Within DFT (r2SCAN), YS₂ (yttrium disulfide) (space group P2₁/c, #14) is found to have an average electron effective mass of 0.39 m_e.